{"formula": "α-cristobalite SiO2(101) with 4.9 single silanols per nm²", "case": "ordered monolayer of the silanetriol C12H28O3Si (O-H* + R-Si(OH)3 → O-Si(OH)2R* + H2O, R = dodecyl), 4.9 molecules per nm², 2 per cell", "xc": "rev-vdW-DF2", "remark": "this kind of calculation missed its lab check; such tilts were far too large; the silanes aren't cross-linked", "average chain tilt angle with respect to the surface normal [°]": 30.5}
{"formula": "bare W(110) surface", "case": "ordered monolayer of the carboxylic acid C19H38O2 (R-COOH → RCOO* + ½ H2, R = octadecyl), 2-molecule cell, 4.04 molecules/nm²", "xc": "rev-vdW-DF2", "remark": "this kind of calculation missed its lab check; such tilts were far too large", "average chain tilt angle with respect to the surface normal [°]": 47.5}
{"formula": "H-capped Si(111) (every first-layer Si bearing a single H)", "case": "ordered monolayer of the alkene C14H12 (Si-H* + R-CH=CH2 → Si-CH2CH2R*, R = biphenyl-4-yl), 2-molecule cell, 3.91 molecules/nm²", "xc": "rev-vdW-DF2", "remark": "this kind of calculation missed its lab check; such tilts were far too large", "average chain tilt angle with respect to the surface normal [°]": 24}
{"formula": "clean Cu₂O(111)", "case": "ordered monolayer of the carboxylic acid C13H10O2 (R-COOH → RCOO* + H*, R = biphenyl-4-yl, H* on a surface anion), 3-molecule cell, 4.84 molecules/nm²", "xc": "rev-vdW-DF2", "remark": "this kind of calculation missed its lab check; such tilts were far too large; a non-stoichiometric surface may be more stable; not every molecule is bonded to the surface; protons moved, so the layer isn't quite the equation's product; includes a rearrangement of the surface", "average chain tilt angle with respect to the surface normal [°]": 15.3}
{"formula": "bare Cu(100) surface", "case": "ordered monolayer of the carboxylic acid C19H38O2 (R-COOH → RCOO* + ½ H2, R = octadecyl), 2-molecule cell, 5.26 molecules/nm²", "xc": "rev-vdW-DF2", "remark": "this kind of calculation missed its lab check; such tilts were far too large", "average chain tilt angle with respect to the surface normal [°]": 29}
{"formula": "bare anatase TiO2(101)", "case": "ordered monolayer of the phosphonic acid C18H39O3P (R-PO(OH)2 → RPO3H* + H*, R = octadecyl, H* on a surface anion), 3.45 molecules per nm², 2 per cell", "xc": "rev-vdW-DF2", "remark": "this kind of calculation missed its lab check; such tilts were far too large", "average chain tilt angle with respect to the surface normal [°]": 52.5}
{"formula": "clean TiN(100)", "case": "ordered monolayer of the phosphonic acid C11H25O3P (R-PO(OH)2 → RPO3H* + ½ H2, R = undecyl), 2-molecule cell, 4.48 molecules/nm²", "xc": "rev-vdW-DF2", "remark": "this kind of calculation missed its lab check; such tilts were far too large", "average chain tilt angle with respect to the surface normal [°]": 39}
{"formula": "bare monoclinic HfO2(001)", "case": "ordered monolayer of the phosphonic acid C11H25O4P (R-PO(OH)2 → RPO3H* + H*, R = 11-hydroxyundecyl, H* on a surface anion), 2.53 molecules per nm², 2 per cell", "xc": "rev-vdW-DF2", "remark": "this kind of calculation missed its lab check; such tilts were far too large; protons moved, so the layer isn't quite the equation's product; includes a rearrangement of the surface", "average chain tilt angle with respect to the surface normal [°]": 66}